First-principles data

compound & space group & method & ΔE$_f$ [eV atom⁻¹] \\
\hline
Ga$_6$P$_3$AsSb$_2$ & P3m1 & PBEsol & -0.23 \\
Cd2AlIn3S8 & R-3m & r2SCAN+rVV10 & -0.95 \\